{"compound": "interstitial O near the interface of Al2O3 on Al0.25Ga0.75N(0001)", "system": "0.5 Å into the Al0.25Ga0.75N from interface 1, the Ga face, (0001), of Al0.25Ga0.75N against Al2O3, bonded to 1 Al + 3 Ga at charge +2, bonded to 1 Al + 2 Ga at charge -2", "method": "HSE", "remark": "one site in one model; includes a wider rearrangement of the stack; the defect moves or rebonds away from this site; this method missed its lab check; includes rebonding", "vertical trap level above EV of Al₀.₂₅Ga₀.₇₅N, charge state +1 → 0 [eV]": 2.81, "relaxation energy after the vertical transition from charge +1 to 0 [eV]": 1.51, "ΔQ (+1/0) [amu^½ Å]": 11.0}